First-principles data

With PBEsol, we obtain for CoAgSn₆ (R3̄, #148) an a-axis lattice constant of 6.350 Å, a unit cell dimension c of 16.20 Å, a ρ_calc of 7.740 g/cm^3 and a mean nearest-neighbour distance of 2.522 Å.

With r2SCAN, we obtain for V2Mn4GeSi (P4/mmm) (P4/mmm order with 33% unlike pairs) an a-axis lattice constant of 4.078 Å, a unit cell dimension c of 5.502 Å, a ρ_calc of 7.665 g/cm^3 and a mean nearest-neighbour distance of 2.458 Å.